First-principles data

| crystal | case | functional | remark | result |
|---|---|---|---|---|
| α-cristobalite SiO2(101) slab bearing 4.9 single silanols (≡Si-OH) per square nanometer of surface | gain peak (mostly the Si-H stretch of SiH2 bonded to two O; the higher in wavenumber of 2 such) in the infrared difference spectrum (after less before, reacting groups only, field normal to the surface, 20 cm-1 line width) of the step O-SiH2I* + H2O → O-SiH2(OH)* + HI (earlier: SiH2I2 binds at O-H and loses I as HI), 1.6 nm² cell | r2SCAN+rVV10 | not checked against measurements; the product may have lower forms | increase in IIR per cell, reported as one line of the same peak amplitude 26 km/mol |
| nitrogen-on-oxygen substitutional defect in InGaZnO4 (amorphous) | at an O site originally bonded to Ga at 1.86 Å, In at 2.17 Å, Zn at 2.18 Å, Zn at 2.19 Å | HSE06 (relaxed in HSE06) | a learned potential made the glass; not checked against measurements, and a related check on crystals missed; one site in one model | effective U of the defect -0.27 eV |
| amorphous HfO2 with 6.7 OH per nm² | reaction [C4H10O3P]H* + HfCl4 → [C4H10O3P]HfCl3* + HCl at a full inhibitor layer of butylphosphonic acid (bound by BuPO3H2 + OH* → PC4H10O3* + H2O; 3.3 per nm²), 1.19 nm² cell, gas at 10 Pa | transition-state theory on ωB97M-V//r2SCAN+rVV10 | not checked against measurements; an unconfirmed saddle; one patch of a glass that a learned potential made; with estimated vibrations | Arrhenius activation energy referenced to the adsorbed state at 250 °C 0.62 eV; log10 of the forward rate constant from the adsorbed state (s⁻¹) at 250 °C 7.1; log10 of the reverse rate constant in s⁻¹ at 250 °C 10.4; log10 of the reaction probability at 250 °C 0.0 |
| bare Cu(111) substrate | ordered monolayer of the phosphonic acid C11H25O3P (R-PO(OH)2 → RPO3H* + ½ H2, R = undecyl), 4.55 molecules per nm², 1 per cell | rev-vdW-DF2 | this kind of calculation missed its lab check | monolayer thickness d between the uppermost atoms of the uncoated substrate and of the molecules, neglecting H 14.1 Å |
| gaseous YS | name: yttrium monosulfide | ωB97M-V//ωB97X-D3(BJ) | not checked against measurements | IP_vert 6.27 eV; adiabatic ionization energy (AIE) 6.24 eV; vertical first electron affinity 1.65 eV; EA (adiabatic) 1.72 eV; vertical detachment energy of the anion 1.74 eV |
| CCHCH(O)CHCCC on Ru(10-11) | - | rev-vdW-DF2 | this method missed its lab check | ΔEf (vs. CH4(g), H2O(g), H2(g)) 6.80 eV |
| clean tungsten (110) surface | reaction SiMe2Cl2 → SiC2H6* + Cl* + Cl* (in which further bonds part too; SiMe2Cl2 = dichlorodimethylsilane), 1.13 nm² cell, gas at 10 Pa | transition-state theory on optB88-vdW//r2SCAN+rVV10 | r2SCAN+rVV10 missed its lab check on sticking probabilities; other bonds change too | log10 of the site-normalized net reaction rate in s⁻¹ at 150 °C, with competing channels neglected 2.7; log10 of the site-normalized net reaction rate in s⁻¹ at 250 °C, with competing channels neglected 2.1; log10 of the site-normalized net reaction rate in s⁻¹ at 350 °C, with competing channels neglected 1.8; log10 of the site-normalized net reaction rate in s⁻¹ at 450 °C, with competing channels neglected 1.6 |
| interstitial O in the stack Ru(0001)/amorphous SiO2/Ru(0001), with 1.1 additional O/nm² | 1.2 Å from the electrode's outer plane at interface 1, 10.5×10¹³ per cm² | LAK | one site in one model; not checked against measurements | formation energy with EF at the electrode Fermi level, relative to O2 molecules -3.07 eV |
| the aqueous oxidation of the Ga-Sb bond of GaCl2(H2O)-SbH2 (a cluster model of GaSb) by Br2 | 3 further explicit waters, etchant at 1 mol/L, multistep oxidation | ωB97M-V/C-PCM//B3LYP-D4 | this method missed its lab check; no saddle was found, so a constrained structure stands in for it; in ωB97M-V/SMD it lies below a neighboring minimum, so is no barrier from that side; includes the metal's uptake of water; the metal may hold too few waters | Gibbs energy of the first transition state relative to the separated reactants (Sb-Br forms and Br-Br breaks, 25 °C) 4.3 kJ/mol |
| gaseous Si2Cl6 | - | PBE0-D3(BJ) | - | Si-Si distance (centre to ligand) 2.329 Å; Si-Cl internuclear separation (center-ligand) 2.032 Å; intrinsic atomic orbital partial charge on the central silicon 0.85 e; atoms-in-molecules (AIM) charge of the central Si atom 2.22 e |
| reaction ScI2(OH)(g) + e⁻ → ScI2⁺(g) + OH(g) + 2e⁻ | - | r2SCAN-D4//ωB97X-D3(BJ) | not checked against measurements | 0 K thermochemical limit for the reaction 12.25 eV |
| SiH3OH adsorbed on Mo(321) | - | r2SCAN+rVV10//rev-vdW-DF2 | the same calculation in rev-vdW-DF2 missed its lab check on binding energies; some starts fell apart, so it may be short-lived | G_ads (harmonic), 10 Pa, 200 °C -1.42 eV; G_ads (harmonic), 10 Pa, 300 °C -1.14 eV; G_ads (harmonic), 10 Pa, 400 °C -0.87 eV |
| N DB with two Si back bonds and one Al back bond near the Si3N4/Al0.25Ga0.75N interfaces on the polar faces | 1.2 Å into the amorphous Si3N4 from interface 1, the metal face, (0001), of Al0.25Ga0.75N against Si3N4, total charge 0, reaction: N-H + H′2 → N-H′ + HH′ | HISS | one path at one site in one model; an end point may not be fully relaxed; more than one step, with one saddle converged; not checked against measurements | relative energy of the transition structure (zero: neutral passivated defect alone + gaseous H2) 2.60 eV |
| Ho-doped m-Hf0.5Zr0.5O2 (P21/c), 6.25 cat% Ho, with 1.56% compensating O vacancies | stress-free, one quasi-random Hf15Zr15Ho2O63 cell | HSE06 | not checked against measurements | direction-averaged optical permittivity 4.32 |
| AlCl adsorbed on Rh(111) | 1.01 nm² cell | r2SCAN+rVV10//rev-vdW-DF2 | not checked against measurements; the surface itself rearranges; the slab's lower magnetic state isn't used | average binding energy per adsorbate at 11.9 per nm², with negative meaning bound -3.66 eV |
| Si(111) surface with each topmost Si atom capped by one CH3 | F atom (bonded to Si of the surface) of reacted BF3 (split into CH3BF2 (with CH3 from the slab, with no bond to the surface) and F (on Si)), coverage 0.87 per nm² | HSE06 ΔSCF on r2SCAN+rVV10 geometries | its lab check passed, but had no case like this; other products may be lower | F 1s core ionization energy (relative to the vacuum level of the surface with no adsorbate, calibrated using one experimental peak) 689.54 eV |
| near-interfacial V_O in Si0.75Ge0.25(001)/SiO2/HfO2 (Si0.75Ge0.25 pseudomorphic to Si) | 0.3 Å into the Si0.75Ge0.25 from interface 1, the upper (001) face of Si0.75Ge0.25 against SiO2, total charge +1, reaction: Si-H-Si → Si-Si + H on a nearby anion | HISS + transition-state theory with a kT/h prefactor | one path at one site in one model; the products have a lower arrangement; not checked against measurements | log10(k_reverse [s⁻¹]) at 125 °C, incl. ZPE -4.6; log10(k_reverse [s⁻¹]) at 400 °C, incl. ZPE 2.8 |
| protonolysis reaction TaF5(g) + N2H4(g) → Ta(NH2NH)F4(g) + HF(g) | - | ωB97X-D3(BJ) | - | ΔS‡(298 K, 1 bar) relative to separated reactants on the singlet surface -170.2 J/(mol K); ΔZPE‡ (singlet, relative to separated reactants) -4.7 kJ/mol |
| CCHCHCCCHO adsorbed on Ir(211) | - | rev-vdW-DF2 | - | total net Bader charge summed over the adsorbate atoms -0.88 e; Δφ on adsorption at 1.09 nm² per adsorbate -0.78 eV; wavenumber of the stiffest harmonic adsorbate mode 3060 cm^-1 |
| interstitial H near the interface of nitrided SiO2 on 4H-SiC(11-20) | 3.8 Å into the amorphous SiO2 from interface 2, bonded to 1 N at charge +1, bonded to 1 Si at charge -1 | r2SCAN | one site in one model; its depth differs with its charge; the same calculation in HSE06 missed its lab check | effective Hubbard correlation energy U of the defect at charge 0 -2.70 eV |
| isolated neutral Ne–P atom pair | lowest electronic state found, head-on collision, by centre-of-mass energy | scalar-relativistic Hartree-Fock | not checked against measurements | classical turning point at 1 eV 2.225 Å; classical turning point at 3 eV 1.844 Å; classical turning point at 10 eV 1.309 Å; classical turning point at 30 eV 1.020 Å; classical turning point at 100 eV 0.776 Å; classical turning point at 300 eV 0.573 Å |
| reaction Al(CH3CH(CH2)CH3)3Br* → Al(CH3CH(CH2)CH3)2Br* + CH3CH(CH2)CH3* on Al-terminated γ-TiAl(110) | - | r2SCAN+rVV10//rev-vdW-DF2 | the same calculation in rev-vdW-DF2 missed its lab check; no saddle was found on the path; the slab's lower magnetic state isn't used | proposed-path barrier height above the adsorbed initial state 0.55 eV |
| CHNH2* on the N-terminated ε-TaN(10-11) surface | - | rev-vdW-DF2 | - | total net Bader charge summed over the adsorbate atoms -0.75 e; Δφ on adsorption at 1.12 nm² per adsorbate -0.56 eV; wavenumber of the stiffest harmonic adsorbate mode 3412 cm^-1 |
| β-silicon nitride | Al interstitial defect (Al_{i}), charge +3, no free-carrier scattering, averaged over directions | r2SCAN + T-matrix and Boltzmann transport | this method missed its lab check on dopants that give free carriers; the defect's scattering is probably a little low; this method makes the pure crystal's conductivity far too high; a defect's relative effect may be much too large | defect density threshold for 10% suppression of κph at T = 300 K 8.7e+18 per cm³; defect density threshold for 50% suppression of κph at T = 300 K 1.4e+20 per cm³ |